{"formula": "MgGe2O5", "sg": "P-1", "xc": "hybrid DFT (HSE06)", "calculated lowest direct bandgap [eV]": 4.74, "calculated band-gap energy (incl. SOC) [eV]": 4.66}
{"formula": "lithium cerium europium selenide LiCeEuSe3", "sg": "No. 63", "case": "151Eu Mössbauer parameters", "xc": "r²SCAN+rVV10", "δ_IS (Eu, rel. to EuF3) [mm/s]": -12.6, "Eu quadrupole interaction eQV_zz [mm/s]": -10.05, "Eu-site V_zz [×10²¹ V/m²]": -8.00, "quadrupole asymmetry parameter for europium": 0.52}